Calculated properties

Formula & Space group & Functional & Calculated bandgap [eV] \\
\hline
LaMgAl$_{11}$O$_{19}$ & P6$_{3}$mc, no. 186 & HSE & 6.87 \\
Hf$_{3}$Te$_{4}$S$_{2}$ & P3m1, no. 156 & HSE & 0.00 \\